Q: What does RS-DDH give for Ga2SSe2 (space group I41md)?
A: The median energy of optical transitions is 6.760 eV.

Task: estimate the r2SCAN result for CaSb2O4 (space group C2/m).
Answer: median energy of optical transitions 6.703 eV

Task: estimate the mBEEF result for montroydite (HgO) (space group Pnma).
Answer: median energy of optical transitions 5.638 eV

Q: What does HSE06 give for orthorhombic Al2SbAs (space group Cmmm) (superlattice, 1/1 stacking)?
A: The median energy of optical transitions is 4.764 eV.

Q: What does N12-SX give for trigonal Cs6TeSe5 (space group P31m)?
A: The median energy of optical transitions is 7.074 eV.

Q: What does evGW0@PBEsol give for orthorhombic CuBSeS (space group I212121) (superlattice, 1/1 stacking)?
A: The median energy of optical transitions is 6.008 eV.

Task: estimate the r2SCAN result for orthorhombic AgLaO3 (space group Ama2).
Answer: median energy of optical transitions 3.982 eV

Task: estimate the PBEsol result for monoclinic Cd2ScLaCs2S6 (space group C2/m) (superlattice, 1/1 stacking).
Answer: median energy of optical transitions 5.440 eV

Task: estimate the r2SCAN result for tetragonal perovskite lead titanium oxide (remark: doubtful: it relaxed to a cell whose proportions differ from the given one's by over 8%).
Answer: median energy of optical transitions 6.490 eV

Task: estimate the MVS result for SnGeSe4 (space group P2221) (2 + 2 superlattice).
Answer: median energy of optical transitions 5.713 eV

Q: What does r2SCAN give for monoclinic SnPb3SeSTe2 (space group Pm) (superlattice, 2/2 stacking) (remark: doubtful: the cells may differ in a second way, such as a distortion that only some of them made, so their differences needn't come from the stated change)?
A: The median energy of optical transitions is 2.515 eV.

Q: What does HSE06 give for tetragonal Ti2PbBaO6 (space group P4mm) (superlattice, 2/2 stacking)?
A: The median energy of optical transitions is 7.999 eV.